| compound | expt. | functional | computed smallest direct gap [eV] |
|---|---|---|---|
| 2H-AlP | AlP (F-43m): smallest direct gap = 3.62 eV | PBE | 2.413 |